First-principles data

bare (-111) surface of monoclinic ZrO2, surface O atom (bonded to 2 Zr, and to Si of the adsorbate; 0.1 Å above the adsorbate-free surface's top heavy atom) beside reacted Si2H6 (split into SiH3 (on O) and SiH3 (on Zr)), adsorbed at an areal density of 0.75/nm² by r²SCAN+rVV10 (remark: other products may be lower) -> shortest bond length O-Zr 2.19 Å, longest bond length O-Zr 2.24 Å, bond length O-Si (to the adsorbate) 1.64 Å